formula; space group; system; expt.; functional; result
CoNiFeCu; Pmm2, orthorhombic; (001) biaxial strain, ε = +3%; -; r2SCAN; "DOS within ~0.2 eV of EF 0.736 states/eV per atom; spin polarization P close to the Fermi level -61.07 %; maximum atom-resolved spin moment 2.952 Bohr magnetons"
WC-type niobium(III) nitride; -; +2.25% [1-100]/[0001] shear strain; -; LDA; DOS within ~0.2 eV of EF 0.131 states/eV per atom
Fe7Ga3; C2/m, monoclinic; -; -; r2SCAN; "DOS within ~0.2 eV of EF 0.438 states/eV per atom; spin polarization P close to the Fermi level -19.90 %; maximum atom-resolved spin moment 2.667 Bohr magnetons"
Ti5Te4; I4/m, tetragonal; (100) biaxial strain, ε = -0.8%; -; r2SCAN; "DOS within ~0.2 eV of EF 0.728 states/eV per atom; E_strain 0.919 meV/atom; mean in-plane stress (negative in compression) -0.692 GPa"
TaS2; Fmm2; -; -; HSE06+D3(BJ); "DOS within ~0.2 eV of EF 0.588 states/eV per atom; average vF 3.494 10⁵ m/s"
PbSiGe2; Pmm2; on the lattice of SnSiGe2; -; PBEsol; "DOS within ~0.2 eV of EF 0.099 states/eV per atom; GH 30.81 GPa; isotropic Young's modulus in the Voigt–Reuss–Hill (VRH) scheme 80.33 GPa; Voigt-Reuss-Hill Poisson ratio ν_VRH 0.304; longitudinal sound speed in the polycrystalline material 4.146 km/s; speed of sound (shear waves, polycrystal) 2.201 km/s"
MnRuSe2; P-4m2, tetragonal; -; -; rev-vdW-DF2; "DOS within ~0.2 eV of EF 0.579 states/eV per atom; average vF 3.112 10⁵ m/s; spin polarization P close to the Fermi level -15.42 %; maximum atom-resolved spin moment 2.515 Bohr magnetons; E_MCA (positive: easy axis, negative: easy plane) -0.010 meV/atom; E_MCA/V (easy axis positive) -0.081 MJ/m³"
GdNi2P2; I4/mmm, tetragonal; uniaxial [100] strain of -1.6%; -; PBEsol+SOC; "DOS within ~0.2 eV of EF 0.336 states/eV per atom; maximum atom-resolved spin moment 6.705 Bohr magnetons; highest atom-resolved orbital moment mL in absolute value 0.055 Bohr magnetons"
ThCr2Si2-type BaRh2As2; I4/mmm; -; -; WC; DOS within ~0.2 eV of EF 0.679 states/eV per atom
corundum-type divanadium trioxide; R-3c, rhombohedral; pressure: 3 GPa; V2O3 (R-3c) at ambient pressure: ordered moment 1.2 μB (for V); SCAN+rVV10; "DOS within ~0.2 eV of EF 0.432 states/eV per atom; spin polarization P close to the Fermi level 100 %; maximum atom-resolved spin moment 1.887 Bohr magnetons"
PdNi2B; Cmcm, orthorhombic; (001) biaxial strain, ε = -0.5%; -; SCAN; DOS within ~0.2 eV of EF 0.594 states/eV per atom
YCo2As2; I4/mmm, tetragonal; -; -; HSE12s; "DOS within ~0.2 eV of EF 0.402 states/eV per atom; spin polarization P close to the Fermi level -17.43 %; maximum atom-resolved spin moment 1.693 Bohr magnetons"
Ni2CuAl6; Immm, orthorhombic; -; -; r2SCAN+rVV10; DOS within ~0.2 eV of EF 0.364 states/eV per atom
TiMoIr2Co4; Cmmm, orthorhombic; -; -; PBEsol; DOS within ~0.2 eV of EF 0.732 states/eV per atom
Pt5ZnP; P4/mmm; -; -; LDA; DOS within ~0.2 eV of EF 0.463 states/eV per atom
Ca2TaCo4Si3; P-4m2, tetragonal; lattice fixed to that of Ca2TaIr4Si3; -; HSE06; DOS within ~0.2 eV of EF 0.410 states/eV per atom